Calculated properties

Q: What does PBE+D3(BJ) give for a 2D sheet of In<sub>2</sub>TeS?
A: The calculated band gap is 0.89 eV.

Q: What does GGA-PBE give for a (11-20)-oriented trigonal SnGe<sub>5</sub> surface (P3m1) (4.2 Å slab, dangling bonds saturated with H)?
A: The distance between the film's outermost nuclei other than H is 2.204 Å and the shortest distance between two atoms other than H is 2.459 Å.

Task: estimate the HSE06@PBE result for a 2D sheet of monoclinic lithium tetrachlorogallate (C2/m) (N = 3 layers).
Answer: calculated band gap 4.59 eV

In the lab, NiO (R-3m) shows an ordered moment of 2 μB (rhombohedral, for Ni, neutron diffraction).
Q: What does rSCAN give for rhombohedral nickel oxide (R-3m)?
A: The largest spin moment on one atom is 1.535 μB.